DFT results

Nb2W5 in R-3m; DFT (LDA); DOS within ~0.2 eV of EF: 0.407 states/eV per atom
BaMgGaSn2 in I-4m2; hybrid DFT (HSE06); DOS within ~0.2 eV of EF: 0.431 states/eV per atom
MoSTe in C2/m, at the lattice parameters of HfSTe; rVV10; lowest Γ-point phonon frequency excluding acoustic modes (imaginary reported as negative): -178.3 cm-1
MgTiNiCu in F-43m; HLE17; DOS within ~0.2 eV of EF: 1.035 states/eV per atom; mean Fermi velocity ⟨vF⟩: 2.655 10⁵ m/s
Au4CuSn in Cmmm; DFT (LDA); calculated Eg: 0.00 eV
Zr2Ti3MoC6 in P4/mmm; hybrid DFT (HSE06); formation energy: -0.75 eV/atom
HfIrAl in F-43m; LAK; DOS within ~0.2 eV of EF: 1.632 states/eV per atom; mean Fermi velocity ⟨vF⟩: 2.079 10⁵ m/s
Cr3Cu2 in I4/mmm, 4 GPa; DFT (PBEsol) (remark: doubtful); volume per atom: 11.2 Å3/atom
CsRbAuI in F-43m; DFT (PBEsol); lowest Γ-point phonon frequency excluding acoustic modes (imaginary reported as negative): 37.25 cm-1; average ε∞: 4.206; static refractive index n(0) averaged over directions: 2.051; birefringence (ne − no): 0.000
LaGaSe2 in R-3m; r2SCAN50; calculated Eg: 3.62 eV
Cd3SnSe4 in I-42m, +2% uniaxial strain along [100], other dimensions held; hybrid DFT (HSE06); mean nearest-neighbour (NN) spacing: 2.716 Å; min. Sn–1NN distance: 2.911 Å; maximum first-shell Sn–neighbour separation r_max: 2.911 Å
SnSi3 in P-3m1, on the lattice of GeSi3; DFT (LDA); lowest Γ-point phonon frequency excluding acoustic modes (imaginary reported as negative): 36.46 cm-1